According to LAK, CuAgCaSi2 (F222) has an electronic density of states near the Fermi level (within about 0.4 eV) of 0.290 states/eV per atom. At the MACE-MPA-0 (machine-learned potential) level, CaSe3 (Aea2) shows a lowest zone-center optical phonon frequency (negative if imaginary) of -50.09 cm⁻¹. According to BLYP, Cu2PtMn (I4/mmm) (+4.5% strain applied along the [110] axis) has a magnetic moment of 1.0 μB per atom. According to DFT-PBEsol, AlB5N6 (P3m1) has a lowest zone-center optical phonon frequency (negative if imaginary) of 154.0 cm⁻¹, an isotropic average of the lattice thermal conductivity tensor at 300 K of 227.5 W/m-K, a κph(300 K) perpendicular to the c axis of 295.6 W/m-K and a mean phonon thermal conductivity κph at 300 K, excluding phonon-isotope scattering of 282.5 W/m-K. According to DFT-PBEsol, NbTiMo4 (P3m1) has a ρ × λ parallel to the c axis of 9.442 10⁻¹⁶ Ω m², a polycrystalline Poisson's ratio ν (Hill average) of 0.342, a polycrystalline longitudinal sound velocity of 6.076 km s⁻¹, a speed of sound (shear waves, polycrystal) of 2.979 km s⁻¹ and a θD^el of 398.7 K. According to DFT-r2SCAN, Au5Mn (Cmmm) has a theoretical density of 16.72 g cm⁻³, an average nearest-neighbor distance ⟨dNN⟩ of 2.865 Å, a cell parameter a of 4.092 Å, a lattice parameter b of 12.41 Å, a cell length c of 4.064 Å and an average Au-site bond length (12 nearest neighbors) of 2.903 Å. At the DFT (LDA) level, Ga2Al2Cr (Fmmm) shows a volume per atom of 17 Å³ per atom. According to TM, Pt7Ru (Fm-3m) has a formation energy per atom of 0.0 eV per atom.